Simulation summary

formula & case & functional & remark & log10 of the rate constant of the reaction from the adsorbed state in s⁻¹ (250 °C) \\
\hline
Cu2O(100) with 5.6 bridging OH per nm² (a model of copper's native oxide) & reaction [C4H12NSi]* + Ru(tmm)(CO)3 → [C4H12NSi]Ru(tmm)(CO)2* + CO (Ru(tmm)(CO)3 = tricarbonyl(trimethylenemethane)ruthenium) at a full inhibitor layer of bis(dimethylamino)dimethylsilane (bound by SiMe2(NMe2)2 + H* → SiC4H12N* + C2H7N; 1.4 per nm²), less one molecule per cell,, 1.43 nm² cell, gas at 10 Pa & transition-state theory on HSE06-D3(BJ)//r²SCAN+rVV10 & not checked against measurements; an unconfirmed saddle; with estimated vibrations & -9.1 \\